Computed values

* MnCo3 (Pmmn): r²SCAN + spin-orbit coupling orbital moments (spins along a, Mn) 0.015 μB, orbital moments (spins along c, Mn) 0.011 μB
* MnRhGe (P-62m): r²SCAN + spin-orbit coupling orbital moments (spins along c, Mn) 0.019 μB, orbital moments (spins along c, Rh) 0.019 μB, orbital moments (spins along a, Mn) 0.020 μB, orbital moments (spins along a, Rh) 0.013 μB
* Sc2MgCrC (P4/mmm): r²SCAN + spin-orbit coupling orbital moments (spins along c, Sc) 0.002 μB, orbital moments (spins along c, Cr) -0.008 μB, orbital moments (spins along a, Sc) 0.001 μB, orbital moments (spins along a, Cr) -0.015 μB
* Rb2FeIF6 (I4/mmm): r²SCAN + spin-orbit coupling orbital moments (spins along [0 −0.03 1], Fe) 0.009 μB, orbital moments (spins along a, Fe) 0.016 μB
* LaMnC2 (Amm2): r²SCAN + spin-orbit coupling orbital moments (spins along c, La) -0.010 μB, orbital moments (spins along c, Mn) 0.011 μB, orbital moments (spins along b, La) -0.004 μB, orbital moments (spins along b, Mn) 0.006 μB
* CoNi5 (C2/m): r²SCAN + spin-orbit coupling orbital moments (spins along [1 0 0.53], Co) 0.093 μB, orbital moments (spins along [−0.01 0 1], Co) 0.079 μB
* PbVI4 (C2/m): r²SCAN + spin-orbit coupling orbital moments (spins along [1 0 −0.40], Pb) -0.003 μB, orbital moments (spins along [1 0 −0.40], V) 0.021 μB
* Mg3MnCo8 (R3m): r²SCAN + spin-orbit coupling orbital moments (spins along c, Mn) 0.018 μB, orbital moments (spins along a, Mn) 0.018 μB
* TlFe2Br6Cl2 (P-3): r²SCAN + spin-orbit coupling orbital moments (spins along c, Fe) 0.073 μB, orbital moments (spins along c, Br) 0.005 μB, orbital moments (spins along a, Fe) 0.047 μB, orbital moments (spins along a, Br) 0.002 μB, orbital moments (spins along a, Cl) 0.006 μB
* CoRh2Ir (I-4m2): r²SCAN + spin-orbit coupling orbital moments (spins along c, Ir) 0.029 μB, orbital moments (spins along [110], Ir) 0.017 μB
* TaCo2Ir (I-4m2): r²SCAN + spin-orbit coupling orbital moments (spins along c, Ta) 0.001 μB, orbital moments (spins along c, Ir) 0.023 μB, orbital moments (spins along a, Ta) -0.003 μB, orbital moments (spins along a, Ir) 0.019 μB
* TiCoRhGa (F-43m): r²SCAN + spin-orbit coupling orbital moments (spins along c, Rh) 0.012 μB